| formula | space group | case | theory | remark | energy relative to the P213 structure [meV/atom] |
|---|---|---|---|---|---|
| cubic GeRu | F-43m | - | MACE-MPA-0 (machine-learned potential) | - | 772.2 |
| hexagonal RuSi | P63/mmc | initial structure: wurtzite | DFT (PBE) | - | 603.6 |
| PdSi | F-43m | - | PET-OMAD-S (machine-learned potential) | - | 474.3 |
| rhombohedral AlPt | R-3m | - | PET-OMat-S (machine-learned potential) | - | 282.1 |
| B2 NiSi | Pm-3m | - | MACE-MPA-0 (machine-learned potential) | - | 175.4 |
| cubic FeSi | F-43m | - | r2SCAN meta-GGA | doubtful: it includes the strain energy of another functional's geometry | 1018 |
| cubic CoSi | F-43m | - | rSCAN | doubtful: it includes the strain energy of another functional's geometry | 989.4 |
| rhombohedral MgPt | R-3m | - | r²SCAN+rVV10 | doubtful: it includes the strain energy of another functional's geometry | 153.7 |
| alpha-cristobalite SiO2 | P41212 | - | DFT-LDA | - | -19.59 |
| cubic MnSi | F-43m | - | DFT-LDA | doubtful: it includes the strain energy of another functional's geometry | 1511 |
| cubic HfSn | Pm-3m | - | MACE-MPA-0 (machine-learned potential) | - | 212.2 |
| rhombohedral AlRu | R-3m | - | DFT (PBE) | doubtful: it includes the strain energy of another functional's geometry | 116.9 |
| orthorhombic PtSi | Pmmn | - | DFT (PBEsol) | - | -152.5 |